[optB86b-vdW] 9R-BaRuO3 (space group R-3m): a-axis lattice constant = 5.729 Å, cell length c = 21.629 Å; vs lab value: a = 5.75, c = 21.6 Å (9R, ceramic)